First-principles data

When Hg₂SeS [P4̄m2] (1 + 1 superlattice) is calculated with PBEsol, the Hill shear modulus is 14.43 GPa, the E_Hill is 39.82 GPa, the isotropic Poisson ratio (VRH) is 0.380, the vL (polycrystal) is 3.093 km/s, the shear sound speed (polycrystalline) is 1.359 km/s and the θD from elastic constants is 151.8 K.

When CsKCeI₅Br [Cm] (2 + 2 superlattice) is calculated with r2SCAN (remark: doubtful), the directionally averaged hole effective mass (harmonic mean) is 1.466 m₀.

When Nb₃V₃Ru₂ [Amm2] (1 + 1 superlattice) is calculated with OFR2, the calculated bandgap is 0.00 eV.

We ran PBEsol+DMFT on Sr₂MnZnO₂SeS [P3m1] (1 + 1 superlattice) and found that its largest persistent d-electron local moment in the paramagnet is 4.783 Bohr magnetons and its largest instantaneous d-electron local moment is 4.806 Bohr magnetons.

We ran r2SCAN on Pd₂Te [P6₃/mmc] and found that its E_f is -0.25 eV per atom.

When Cr6SnGe [P-6m2] (1 + 1 superlattice) is calculated with MGGAC, the density of states N(E) averaged over approximately EF ± 0.4 eV is 0.892 states/eV per atom.

We ran MS2 on Pd₂CuNiIn₄Bi₂ [P3m1] (1 + 1 superlattice) and found that its density of states N(E) averaged over approximately EF ± 0.4 eV is 0.429 states/eV per atom.

We ran MACE-MPA-0 (machine-learned potential) on WRe₄Al [F4̄3m] and found that its E_f is 0.25 eV per atom.

We ran PET-OMAD-S (machine-learned potential) on BaCdBiH [P4/nmm] and found that its E_f is -0.53 eV per atom.

We ran MS1 on Zr2MnZn [P4/mmm] and found that its R at 589 nm is 51.57 %, its refractive index at 589 nm is 4.061, its 589 nm extinction coefficient is 2.816, its refractive index at 193 nm is 1.032 and its 193 nm extinction coefficient is 2.271.

When LiHg₂InSe₂S₂ [C2] (1 + 1 superlattice) is calculated with PBEsol, the directionally averaged hole effective mass (harmonic mean) is 0.220 m₀.

When V₂CoNiSi₂ [P3̄m1] (2 + 2 superlattice) is calculated with HSE06, the density of states N(E) averaged over approximately EF ± 0.4 eV is 0.496 states/eV per atom.